Within r²SCAN, H interstitial in 10:1:1 (In:Ga:Zn) amorphous In-Ga-Zn oxide (mean for oxygen sites bound to 4 In) (remark: a learned potential made the glass; not checked against measurements) is found to have an energy relative to the average O site (charge +1) of 0.08 eV. Within r2SCAN+rVV10, a C atom (bonded to 3 H and C; one of 4 alike) of gaseous neopentane (free molecule) is found to have a bond length C-H of 1.09 Å and a bond length C-C of 1.53 Å. A Ga atom (bonded to 4 O; 2.86 Å from the defect) at an O vacancy holding one H (charge +1; as H on metal; the missing O was bonded to 1 In, 1 Ga and 2 Zn; nearest metals Zn at 1.9 Å, Zn at 2.0 Å, Ga at 2.9 Å, Ga at 3.0 Å and In at 3.7 Å) in a-In–Ga–Zn–O with cation ratio In:Ga:Zn = 4:2:3 was studied in r²SCAN (remark: not checked against measurements; a learned potential made the glass; includes a lasting rearrangement of the glass; without the cell's charged background, about 0.2 eV higher per unit of positive charge; with the core hole its sign may differ), where its initial-state Ga 1s binding-energy shift (relative to its element's mean in the defect-free film) equals 0.29 eV and its initial-state Ga 1s binding-energy shift (relative to the same atom without the defect) equals 0.00 eV. Within r2SCAN + a Boltzmann size-effect model, zirconium disilicide (#63) ((111) single crystal, in-plane transport perpendicular to [10-1], fully diffuse surface scattering (p = 0)) (remark: not checked against measurements; its bulk resistivity comes from a calculation that missed its lab check) is found to have a square-wire resistivity at 295 K (5 nm wide) of 120 μΩ cm, a square-wire resistivity at 295 K (10 nm wide) of 76.7 μΩ cm and a square-wire resistivity at 295 K (20 nm wide) of 54.4 μΩ cm.